DFT results

crystal, case, method, remark, result
trisilylamine adsorbed on bare amorphous InGaZnO4, "coverage 0.86 per nm², intact", r2SCAN+rVV10, "one small patch, and a learned potential made the glass; at best metastable, as a reacted form is lower in r2SCAN+rVV10", shortest bond from adsorbate N to surface Zn 2.05 Å; shortest bond from adsorbate Si to surface O 1.79 Å; largest change in Si-N bond length on adsorption 0.255 Å; largest change in Si-H bond length on adsorption 0.096 Å
Ga(NMe2)3 adsorbed on bare wurtzite ZnO(10-10), "coverage 0.75 per nm², intact", r2SCAN+rVV10, -, shortest bond from adsorbate N to surface Zn 2.06 Å; shortest bond from adsorbate Ga to surface O 1.91 Å; largest change in Ga-N bond length on adsorption 0.196 Å; largest change in C-N bond length on adsorption 0.036 Å; largest change in C-H bond length on adsorption 0.011 Å